Simulation summary

crystal & case & method & remark & result \\
\hline
the aqueous oxidation of the Si-H bond of SiH2(GeH3)-H (a cluster model of SiGe) by H2O2 & 3 further explicit waters, etchant at 1 mol/L, multistep oxidation & LC-ωPBE-D3(BJ)/SMD//B3LYP-D4 & this method missed its lab check; in ωB97M-V/SMD it lies below a neighboring minimum, so is no barrier from that side & G$_{rel}$ of the 1st TS (Si–O formation with 2-fold H transfer, 25 °C, separated reactants as reference) 102.7 kJ/mol \\
water-induced Si–Si bond scission in the SiH$_{2}$(OH)-SiF$_{3}$ cluster model of silicon in aqueous solution & +3 explicit H2O, pure H2O, associative & r²SCAN-D4/SMD//B3LYP-D4 & this method missed its lab check; in ωB97M-V/SMD it lies below a neighboring minimum, so is no barrier from that side; the vibrations don't confirm a saddle & first transition-state free energy referenced to the reactants at infinite separation (silicon–oxygen bond formation, 25 °C) 24.0 kJ/mol \\
cleavage of the Si–Ge bond by HF in water for the SiH$_{2}$(OH)-GeH$_{3}$ cluster model of SiGe & 3 additional explicit water molecules, 1 M etchant, associative mechanism & PBE0-D3(BJ)/SMD//B3LYP-D4 & this method missed its lab check; in ωB97M-V/SMD it lies below a neighboring minimum, so is no barrier from that side & G$_{rel}$ of the 1st TS (Si–F formation with 2-fold H transfer, 25 °C, separated reactants as reference) 53.9 kJ/mol; free energy at 25 °C of the third activated complex (2 hydrogen transfers) with the separated reactants taken as zero 47.4 kJ/mol \\
OH⁻ attack on a GeHF$_{2}$-SiH$_{3}$ cluster representing SiGe with Ge–Si bond rupture in aqueous medium & 3 additional explicit water molecules, 1 M etchant, associative mechanism & LC-ωPBE-D3(BJ)/SMD//B3LYP-D4 & this method missed its lab check; no saddle was found, so a constrained structure stands in for it; in ωB97M-V/SMD it lies below a neighboring minimum, so is no barrier from that side & first transition-state free energy referenced to the reactants at infinite separation (germanium–oxygen bond formation, 25 °C) 33.5 kJ/mol \\